DFT results

Crystal & Space group & System & Theory & Mean atomic volume [Å³/atom] \\
\hline
monoclinic C$_2$Ge$_3$Si$_7$ & Cm & - & r²SCAN & 17.7 \\
BaSrCuO3 & C2/m & C2/m order with 44% unlike pairs & SevenNet-l3i5 (machine-learned potential) & 16.3 \\
tetragonal SrAgSeF & P4/nmm & - & PET-MAD-S 1.6 (machine-learned potential) & 20.3 \\
monoclinic GeSiN$_2$O & Cm & -1.5% biaxial strain parallel to (100) & r²SCAN & 12.6 \\